Simulation summary

Q: What does r²SCAN+rVV10 give for a surface Hf atom (bonded to 6 O, and to Cl of the adsorbate; 2.0 Å below the adsorbate-free surface's top heavy atom) beside reacted SiMe3Cl (split into C3H9Si (on O) and Cl (on Hf)) on hydroxylated monoclinic HfO₂(1̄11) surface (2.3 terminal OH/nm², 2.3 bridging OH/nm²) (coverage 0.76 per nm²) (remark: other products may be lower)?
A: The Hf-O bond length (min) is 2.07 Å, the Hf-O bond length (max) is 2.24 Å and the Hf(surface)-Cl(adsorbate) bond distance is 2.52 Å.